DFT results

At the PET-OMat-S (machine-learned potential) level, CoNiCu (I4mm) (-1% equibiaxial strain in (100)) shows a strain energy per atom of 2.295 meV atom⁻¹ and an average in-plane stress (tensile positive) of -3.333 GPa.
According to LDA, Ge2STe (Cm) (-2.25% biaxial strain in the (100) plane) has a strain energy per atom of 8.160 meV atom⁻¹ and an average in-plane stress (tensile positive) of -2.604 GPa.
According to PET-OMat-S (machine-learned potential), an isolated sheet of ordered Ta0.5Nb0.5SSe (uniaxial strain of -2% parallel to the shortest primitive vector) has a strain energy per atom of 3.043 meV atom⁻¹ and a uniaxial stress as force per unit width (positive for tension) of -1.472 N/m.
At the PET-OMAD-S (machine-learned potential) level, ordered In0.75Ga0.25P0.25As0.75 (Pmm2) (-2% equibiaxial strain in (001)) shows a strain energy per atom of 5.337 meV atom⁻¹ and an average in-plane stress (tensile positive) of -1.651 GPa.
At the MACE-MPA-0 (machine-learned potential) level, ordered Si0.5Ge0.25Sn0.25 (P-4m2) (-1.5% equibiaxial strain in (001)) shows a strain energy per atom of 3.238 meV atom⁻¹ and an average in-plane stress (tensile positive) of -1.420 GPa.
At the PET-OMAD-S (machine-learned potential) level, Ba2ZrSnO6 (Fm-3m) (+1.5% [111] uniaxial strain, lateral dimensions fixed) shows a strain energy per atom of 2.586 meV atom⁻¹ and a uniaxial tensile stress (negative in compression) of 3.812 GPa.
At the GGA-PBE level, Hf4Ti4Si5 (Cmmm) (+3% biaxial strain in the (001) plane, other dimensions held) (remark: doubtful) shows a strain energy per atom of 24.14 meV atom⁻¹.
According to GFN1-xTB (tight binding), ordered Ga1.5Al0.5O3 (Cm) (under +3% shear between [100] and [010]) has a strain energy per atom of 2.407 meV atom⁻¹ and a tangential stress of 2.323 GPa.
At the PET-OMat-S (machine-learned potential) level, rubidium tetrafluoroferrate(III) (RbFeF4) (P4/mmm) (ε_biax = +3% in the (001) plane, all other strains zero) shows a strain energy per atom of 12.64 meV atom⁻¹ and an average in-plane stress (tensile positive) of 3.654 GPa.
According to SevenNet-0 (machine-learned potential), ordered Cu3Sn0.5Ge0.5 (Pmm2) (+3% [001] uniaxial strain, lateral dimensions fixed) has a strain energy per atom of 4.575 meV atom⁻¹ and a uniaxial tensile stress (negative in compression) of 3.425 GPa.
According to GGA-PBE, layered hexagonal aluminum nitride (P63/mmc) (+1.2% [0001] uniaxial strain) has a strain energy per atom of 0.831 meV atom⁻¹ and a uniaxial tensile stress (negative in compression) of 2.297 GPa.
According to r²SCAN, ordered Al0.5In0.5P0.5As0.5 (R3m) (ε_biax = +1.6% in the (11-20) plane, all other strains zero) (remark: doubtful: it includes the strain energy of another functional's geometry) has a strain energy per atom of 15.21 meV atom⁻¹.
According to MACE-MPA-0+D3(BJ) (machine-learned potential), Sr2HfSnO6 (P4/m) (-1% equibiaxial strain in (001)) has a strain energy per atom of 2.491 meV atom⁻¹ and an average in-plane stress (tensile positive) of -3.006 GPa.
At the PET-OMat-S (machine-learned potential) level, TiPtNi2Si4 (Pm) (+1.5% [001] uniaxial strain) (remark: doubtful: it relaxed to a cell whose proportions differ from the given one's by over 8%) shows a strain energy per atom of 0.974 meV atom⁻¹ and a uniaxial tensile stress (negative in compression) of 1.595 GPa.
At the PET-MAD-S 1.6 (machine-learned potential) level, Ru3Cu2NiAl6 (Cmmm) (-1.2% uniaxial strain along [010]) shows a strain energy per atom of 1.698 meV atom⁻¹ and a uniaxial tensile stress (negative in compression) of -3.535 GPa.
At the MACE-MPA-0 (machine-learned potential) level, ordered GaAs0.5Sb0.5 (Pmm2) (+1.2% equibiaxial strain in (100)) shows a strain energy per atom of 2.507 meV atom⁻¹ and an average in-plane stress (tensile positive) of 1.242 GPa.
According to GGA-PBEsol, TaNbP2 (Pmm2) (-1% biaxial strain in the (001) plane) has a strain energy per atom of 3.998 meV atom⁻¹ and an average in-plane stress (tensile positive) of -4.121 GPa.
According to GGA-PBE, PbGeSi14 (P-42m) (+1.6% [001] uniaxial strain) has a strain energy per atom of 1.867 meV atom⁻¹ and a uniaxial tensile stress (negative in compression) of 1.743 GPa.
At the PET-OMAD-S (machine-learned potential) level, Sr2AlNbO6 (P4/mmm) (+1.5% uniaxial strain along [100], other dimensions held) shows a strain energy per atom of 2.740 meV atom⁻¹ and a uniaxial tensile stress (negative in compression) of 4.779 GPa.
At the LDA level, PdNi3Ge2Si2 (Pm) (+2.4% equibiaxial strain in (100)) (remark: doubtful) shows a strain energy per atom of 11.43 meV atom⁻¹.
At the GGA-PBEsol level, phenacite-type germanium(IV) nitride (+2.4% [0001] uniaxial strain) (remark: doubtful: it includes the strain energy of another functional's geometry) shows a strain energy per atom of 4.432 meV atom⁻¹.
At the GGA-PBEsol level, an isolated sheet of ordered Ge0.5Sn0.5SSe (ε_biax = +1.2% in plane) shows a strain energy per atom of 2.880 meV atom⁻¹ and an average in-plane stress (tensile positive) of 1.094 N/m.
According to EAM (force field), Mo6PtAl (Pm-3) (+1.5% [110] uniaxial strain) has a strain energy per atom of 2.866 meV atom⁻¹ and a uniaxial tensile stress (negative in compression) of 3.808 GPa.
According to MACE-MPA-0+D3(BJ) (machine-learned potential), InGa6AlN8 (P-42m) (+2.4% biaxial strain in the (001) plane, other dimensions held) has a strain energy per atom of 14.62 meV atom⁻¹ and an average in-plane stress (tensile positive) of 7.941 GPa.